Computed values

When the reaction N-H* + Zr(NMe2)4 → N-Zr(NMe2)3* + HNMe2 (Zr(NMe2)4 = tetrakis(dimethylamido)zirconium) on amorphous Si₃N₄ with 4.3×10¹⁴ cm⁻² NH₂ and 4.3×10¹⁴ cm⁻² NH (A = 1.16 nm² per cell) is calculated with optB88-vdW//r2SCAN+rVV10 (remark: not checked against measurements; includes a surface proton's move; its edge-sharing tetrahedra may be unusually reactive; one patch of a glass that a learned potential made; the slab has a lower form), the reaction energy with the products still adsorbed, referenced to the separated reactants is -1.11 eV, the overall reaction energy, separated reactants to separated products is -0.45 eV, the energy of the separated products relative to the separated reactants, with surface annealing is -1.12 eV and the reaction energy for desorption of the gaseous product is 0.66 eV. We ran RPBE ΔSCF on r2SCAN+rVV10 geometries on a C atom (in CH3Al; bonded to 3 H and Al) of reacted AlHMe2 (split into CH4Al (on O and Ru) and CH3 (on Ru)) on (2×2)-O/Ru(0001) (0.25 ML, hcp hollow) (areal coverage of 0.99 per square nanometer) (remark: not checked against measurements; other products may be lower; the hole is probably overscreened in this small cell) and found that its core-level C 1s binding-energy shift (relative to C bonded to 3 H and Al in gaseous AlHMe2, after adding the adsorbate-free surface's work function) is -0.77 eV.